Calculated properties

At the r2SCAN with independent particles and HSE06's gap, where absorption reaches 1 per μm level, cadmium aluminum oxide (Cd₂Al₂O₅) [Cc] (gap: HSE06, wavelength: 589, thickness: 500) (remark: 0.65 eV above the gap) shows a photon energy at which absorption reaches 1 per μm of 3.50 eV.